Computed values

GGA-PBEsol gives Ti4PtLi (P4/mmm) (-1.6% biaxial strain in the (110) plane) a volume of 16.0 Å³/atom.
BLYP gives YNi3ZnAl (P2/m) (on the lattice of CaNi3ZnAl) a theoretical band gap of 0.00 eV.